First-principles data

Calculations on In8Sn3 (C2/m) with GGA-PBEsol yield a lowest optical-branch frequency at the BZ center (negative for an imaginary mode) of 25.04 cm⁻¹.